Calculated properties

Compound; Space group; System; Method; Cell volume per atom [Å³ per atom]
Fr2KLuI6; Fm-3m, cubic; -; PBEsol; 48
AlBN2; R3m, rhombohedral; at 1.5 GPa; r2SCAN; 8